Simulation summary

SiO2 glass with six Si atoms per OH group (represented by Si36O75H6), reaction Si-OH + H2 → Si-H + H2O of one molecule with one Si-OH bond, at one 1.62 Å bond picked for a low transition state, with the attacked Si bonded to 4 O, and the leaving O to 1 H and 1 Si at an angle of 118° to the bond, with the molecule beside it, before it reacts; r²SCAN+rVV10 (remark: the glass is a bond-switching model); internuclear distance r between the attacked silicon and the leaving oxygen 1.62 angstrom; interatomic distance from the attacked Si center to the attacking H of the reacting molecule 3.43 angstrom; distance between the attacking H of the molecule and the transferred H 0.74 angstrom; d(O_leaving–H_transferred) 2.85 angstrom
Si27C18O45H54 supercell representing low-k OSG (SiCOH) with 2 terminal methyls per 3 Si, reaction Si-O + HBr → Si-Br + H-O of one molecule with one Si-O bond, at one 1.64 Å bond picked for a low product, with the attacked Si bonded to 3 O and 1 C, and the leaving O to 2 Si at an angle of 134° to the bond, with the molecule beside it, before it reacts; r²SCAN+rVV10 (remark: the glass is a bond-switching model); internuclear distance r between the attacked silicon and the leaving oxygen 1.65 angstrom; distance of the molecule's bromine atom from the attacked silicon atom 4.13 angstrom; distance of the transferred hydrogen atom from the molecule's bromine atom 1.45 angstrom; d(O_leaving–H_transferred) 1.87 angstrom
a-SiO2, reaction Si-O + H2 → Si-H + H-O of one molecule with one Si-O bond, before reaction, molecule adjacent to a single bond of length 1.62 Å selected for low TS energy, target Si bound to 4 O, departing O bound to 2 Si with a bond angle of 132°; r²SCAN+rVV10 (remark: a learned potential made the glass); internuclear distance r between the attacked silicon and the leaving oxygen 1.62 angstrom; interatomic distance from the attacked Si center to the attacking H of the reacting molecule 3.51 angstrom; distance between the attacking H of the molecule and the transferred H 0.75 angstrom; d(O_leaving–H_transferred) 3.25 angstrom
a-Si2N2O, reaction Si-O + H2O → Si-OH + H-O of one molecule with one Si-O bond, precursor complex at one typical site, r(Si–O) = 1.61 Å, first shell of attacked Si: 3 O + 1 N, of leaving O: 2 Si, θ(Si–O–Si) = 122°; r²SCAN+rVV10 (remark: a learned potential made the glass); internuclear distance r between the attacked silicon and the leaving oxygen 1.61 angstrom; distance of the molecule's oxygen atom from the attacked silicon atom 2.85 angstrom; distance of the transferred hydrogen atom from the molecule's oxygen atom 0.98 angstrom; d(O_leaving–H_transferred) 2.87 angstrom